{"compound": "orthorhombic O₃PtSr", "space_group": "Imma", "method": "HSE06 hybrid DFT", "longest Pt bond length in the first coordination shell [angstrom]": 2.029}
{"compound": "orthorhombic PdPtTa₂", "space_group": "Cmmm", "system": "+1.5% biaxial strain in the (001) plane", "method": "r2SCAN meta-GGA", "longest Pt bond length in the first coordination shell [angstrom]": 2.877, "perpendicular strain ε_⊥ along the (001) normal [%]": -0.845}
{"compound": "orthorhombic MgPtSc", "space_group": "Cmcm", "system": "-1.5% biaxial strain in the (001) plane", "method": "r2SCAN meta-GGA", "longest Pt bond length in the first coordination shell [angstrom]": 2.955, "perpendicular strain ε_⊥ along the (001) normal [%]": 1.519}
{"compound": "B19 PtV", "system": "-0.8% uniaxial strain along [010]", "method": "r2SCAN meta-GGA", "longest Pt bond length in the first coordination shell [angstrom]": 2.788, "avg. transverse strain ε_T [%]": 0.173}